First-principles data

Compound & Space group & Theory & Remark & Formation energy [eV per atom] \\
\hline
AgC$_3$Ti$_4$ & P6$_3$/mmc & r²SCAN+SOC & doubtful: it includes the strain energy of another functional's geometry & -0.8 \\
SrLaAu3 & Cmcm & HSE06 & doubtful: it includes the strain energy of another functional's geometry & -0.8 \\
Al$_2$As$_5$BIn$_2$ & R3m & r²SCAN+D3(BJ)-ATM & doubtful: it includes the strain energy of another functional's geometry & -0.2 \\
TaMo3ReS10 & Cm & PET-MAD-S 1.6+D3(BJ) (machine-learned potential) & - & -1.0 \\